Computed values

According to r2SCAN+SOC, Ti4IrAg [P4/mmm] (at 4 GPa) has an electronic density of states near the Fermi level (within about 0.2 eV) of 0.481 states/eV per atom.
According to DFT-PBEsol, NbCuSe2 [P63mc] has a formation energy per atom of -0.6 eV atom⁻¹.
At the DFT-r2SCAN level, ordered SrS0.5Te0.5 [R-3m] shows a Hill-averaged shear modulus GH of 27.56 GPa, a polycrystalline Young's modulus (Hill) of 67.88 GPa, a second-order elastic constant C11 of 75.86 GPa, a second-order elastic constant C12 of 22.40 GPa and a second-order elastic constant C13 of 28.08 GPa.
At the TM level, CdNi2Si2 [I4/mmm] shows a mean atomic volume of 14 Å³/atom.
According to DFT-HSE06, Ni2CuIn4 [I4/mmm] has a theoretical energy band gap of 0.0 eV.
At the DFT-HSE06 level, ordered Al0.25In0.75P0.25As0.75 [Cm] shows a mean atomic volume of 21 Å³/atom.
According to PET-OMat-S (machine-learned potential), MgLa2Al7 [P-4m2] (remark: without LO-TO splitting) has a highest optical phonon frequency at Γ of 372 cm^-1.
At the DFT-PBEsol level, ordered CsGaBr0.5Cl2.5 [P1] shows an a of 6.182 Å, a b of 7.223 Å, a unit-cell parameter c of 8.359 Å, a calculated density of 3.192 g/cc, an average nearest-neighbour interatomic distance of 2.514 Å and a shortest bond length from Cs to its first coordination sphere of 3.515 Å.
According to r2SCAN+rVV10, ZrNi5As [P4/mmm] has a formation energy per atom of -0.3 eV atom⁻¹.
At the HISS level, Nb2W3Mo4 [P-3m1] (biaxial ε∥ = +1%, (0001) plane) shows a mean atomic volume of 16 Å³/atom.
At the DFT (LDA) level, Ti2TaPd3Ge3 [Amm2] shows an electronic density of states near the Fermi level (within about 0.2 eV) of 0.494 states/eV per atom.
According to PET-OMat-S (machine-learned potential), ScGa2N3 [Imm2] has a formation energy per atom of -0.8 eV atom⁻¹.
At the r2SCAN+rVV10+SOC level, Hf3Si4C7 [R3m] shows a theoretical minimum direct energy gap of 1.184 eV.
According to DFT-r2SCAN, Fe (elemental iron) [Fm-3m] (under an applied pressure of 7.5 GPa) (remark: doubtful) has an a of 3.386 Å, a calculated density of 9.551 g/cc, an average nearest-neighbour interatomic distance of 2.395 Å, a shortest bond length from Fe to its first coordination sphere of 2.395 Å, a distance from iron to the furthest atom in its first coordination sphere of 2.395 Å and a relative volume change of -2.239 %. As measured, Fe (α, Im-3m) at ambient pressure has a density of 7.87 g/cm³. As measured, Fe (γ, fcc, Fm-3m) at ambient pressure has a = 3.591 Å (295 K).
According to DFT-PBEsol, ordered ZnTe0.25Se0.75 [Pm-3m] has a lowest ω_opt(Γ) (< 0 if imaginary) of 55.35 cm^-1.
According to DFT-HSE06, PdAg3Zn4 [P4/mmm] (remark: without LO-TO splitting) has a highest optical phonon frequency at Γ of 176 cm^-1.
At the DFT (LDA) level, LaNi2AsN [Cmcm] (remark: doubtful: it includes the strain energy of another functional's geometry) shows a formation energy per atom of -0.9 eV atom⁻¹.
According to HSE06+D3, Cu2TeBr6 [R-3] (-1.2% [1-100] uniaxial strain) has an average nearest-neighbour interatomic distance of 2.411 Å, a shortest bond length from Te to its first coordination sphere of 2.719 Å and a distance from tellurium to the furthest atom in its first coordination sphere of 2.726 Å.
According to DFT-r2SCAN, In4NP2Sb [P3m1] has a mean atomic volume of 25 Å³/atom.
At the r2SCAN+rVV10 level, Hf3N2 [R3m] shows an electronic density of states near the Fermi level (within about 0.2 eV) of 0.528 states/eV per atom.
According to GFN1-xTB (tight binding), ordered Ga0.5Al0.5P [P-4m2] (under biaxial strain of +1% in the (001) plane, other dimensions fixed) has an energy relative to the unstrained structure of 2.108 meV/atom and an average in-plane normal stress (+ tensile, − compressive) of 1.498 GPa.
At the DFT-r2SCAN level, FeAg2Cu [P4/mmm] shows a lowest ω_opt(Γ) (< 0 if imaginary) of 81.36 cm^-1.
At the LC-ωPBE level, Sn2Ge2STe3 [R3m] shows a theoretical energy band gap of 4.6 eV.
At the DFT-r2SCAN level, AgCd2InSe4 [I-42m] shows a formation energy per atom of -0.6 eV atom⁻¹.
According to DFT-PBEsol, Y2CuAl3 [P3m1] has a theoretical energy band gap of 0.0 eV.
At the DFT-HSE06 level, RbMgBi [P4/nmm] (biaxial ε∥ = -0.75%, (110) plane) shows a mean atomic volume of 36 Å³/atom.
According to MACE-MPA-0 (machine-learned potential), Ag2CdGeS4 [I-4] (biaxial ε∥ = +0.75%, (001) plane) has a lowest ω_opt(Γ) (< 0 if imaginary) of 33.11 cm^-1.
At the DFT-PBEsol level, ordered Zr0.5Ti0.5As [R-3m] shows a formation energy per atom of -1.0 eV atom⁻¹.
According to Stillinger-Weber (force field), Hg6SSe2Te3 [P3m1] has a B0 of 48 GPa.
At the DFT-PBEsol level, RhSi2 [Fm-3m] shows a B0 of 177 GPa.
According to DFT-r2SCAN, Bi2N [I41/amd] has a theoretical energy band gap of 0.0 eV.
At the DFT-r2SCAN level, Y2PdAl6 [P-3m1] shows an a of 5.790 Å, a unit-cell parameter c of 5.878 Å, a calculated density of 4.341 g/cc and an average nearest-neighbour interatomic distance of 2.682 Å.